{"formula": "clean Ru(0001)", "case": "surface Ru atom (bonded to 9 Ru, and to Si and I of the adsorbate; 0.1 Å above the adsorbate-free surface's top heavy atom) beside reacted SiH2I2 (split into Si (on Ru), 2 × H (on Ru) and 2 × I (on Ru)), 0.99 nm⁻² coverage", "xc": "r²SCAN on r²SCAN+rVV10 geometries", "remark": "other products may be lower", "ground-state partial charge on Ru from Bader analysis [e]": -0.13, "QTAIM charge of Ru in the presence of the core hole, including the hole's charge [e]": -0.38}